DFT results

| Compound | Symmetry | Method | Result |
|---|---|---|---|
| KLiO$_{3}$Pb | P2$_{1}$/m | DFT-r2SCAN | O 2p orbital occupancy per atom 5.1; occupied O 2p band center relative to the valence band maximum -1.31 eV |
| Na$_{2}$Te$_{6}$UY$_{2}$ | C2/m | r2SCAN+rVV10 | electron effective mass m* 4.60 m_0 |
| AuIr$_{2}$Sn$_{4}$ | R$\bar{3}$m | DFT-r2SCAN | plasma frequency ω$_{p}$ 5.58 eV; rms Fermi velocity ⟨v_F²⟩^(1/2) 8.37 ×10⁵ m/s; ρ$_{0λ}$ product 13.5 ×10⁻¹⁶ Ω m²; lowest Drude plasma frequency 3.81 eV; maximum Drude plasma frequency 6.28 eV; ρλ along the most favorable axis 10.8 ×10⁻¹⁶ Ω m² |
| GeLuS$_{3}$Tl | P2$_{1}$/m | r2SCAN+rVV10 shifted to the HSE06 gap | static index of refraction (electronic only) 2.78; ion-clamped dielectric constant 7.71; optical constant n at 589 nm 3.15; long-wavelength refractive-index anisotropy 0.281; birefringence value (Δn) at λ = 589 nm 0.686; lowest photon energy with direct absorption coefficient α$_{dir}$ ≥ 1 μm⁻¹ 1.88 eV |
| BaGa$_{2}$Sn$_{2}$ | I4/mmm | DFT-r2SCAN | closest Ga–Sn contact distance 2.82 Å; closest Ba–Ga contact distance 3.68 Å |
| Au$_{4}$NbZn | P4/mmm | DFT-r2SCAN | real part of the relative permittivity at 633 nm -7.8; optical dielectric constant (imaginary part, 633 nm) 12 |
| MnS$_{8}$V$_{4}$ | P6$_{3}$/mmc | DFT-r2SCAN | distance to the convex hull 28 meV atom⁻¹; atomization energy per atom 4.61 eV/atom; ρ$_{calc}$ 3.84 g/cm^3 |
| Y2MgPt3Ga4 | P-4m2 | DFT-r2SCAN | B$_{0}$ 117 GPa |
| HfN$_{4}$Sc$_{5}$ | C2/m | DFT-r2SCAN | second-order elastic constant C$_{46}$ 0.9 GPa |
| Na$_{4}$P$_{2}$PdS$_{8}$ | P$\bar{1}$ | r2SCAN shifted to the HSE06 gap | index of refraction at 35° to the b-axis for a wavelength of 589 nm 2.11; refractive index at 589 nm in a direction 26° from the a axis 2.17; refractive index at 589 nm at 44° to the c axis 2.45 |
| Er$_{3}$Na$_{4}$Se$_{8}$Y | R$\bar{3}$m | r2SCAN+rVV10 | E$_{form}$ -1.99 eV/atom |
| Rb$_{3}$Sc$_{3}$Se$_{8}$U | R$\bar{3}$m | r2SCAN+rVV10 shifted to the HSE06 gap | computed offset of the absorption onset above the band gap 0.04 eV; lowest photon energy with direct absorption coefficient α$_{dir}$ ≥ 10 μm⁻¹ 3.92 eV; direct contribution to the absorption coefficient at 589 nm 0.54 per μm; photovoltaic efficiency limit of a 0.5 μm film from direct optical transitions 18.7 % |